DFT results

When triclinic potassium manganese(II) phosphate [P-1] is calculated with r²SCAN+U, the heat of formation is -2.49 eV/atom.
When hexagonal lithium vanadium nitride LiV₂N₃ [P6₃/mcm] is calculated with r²SCAN, the heat of formation is -1.12 eV/atom.
We ran r²SCAN on tetragonal scandium niobium oxide ScNb₂O₆ [P4₂/mnm] and found that its heat of formation is -3.12 eV/atom.
When CsMgH3 [Pmmn] is calculated with r²SCAN, the heat of formation is -0.34 eV/atom.
We ran r²SCAN on rhombohedral yttrium aluminum germanide YAl₃Ge₃ [R-3] and found that its heat of formation is -0.35 eV/atom.
When orthorhombic gadolinium nickel phosphide Gd₂Ni₈P [Amm2] is calculated with r²SCAN, the heat of formation is -0.48 eV/atom.
When monoclinic Sc₅GeS₅ [C2/m] is calculated with r²SCAN, the heat of formation is -1.98 eV/atom.
We ran r²SCAN on trigonal Sc-Ir compound Sc₃Ir₂ [P-3m1] and found that its heat of formation is -0.93 eV/atom.